First-principles data

* α-cristobalite SiO2(101) with 4.9 single silanols per nm², reaction O-H* + TiCp(OMe)3 → O-Ti(C5H5)(OMe)2* + MeOH (first ligand exchange), 1.63 nm² cell: HSE06-D3(BJ)//r2SCAN+rVV10 (remark: not checked against measurements) binding energy of the reactant to the surface (negative if bound) -1.39 eV, reaction energy with reactants and products at infinite separation -0.93 eV, E$_{rxn}$ at the preferred site among those considered (non-interacting reactants to non-interacting products) -1.23 eV, reaction energy ΔE$_{r}$ before product desorption, referenced to the separated reactants -1.54 eV, E$_{des}$ of the gas-phase product 0.61 eV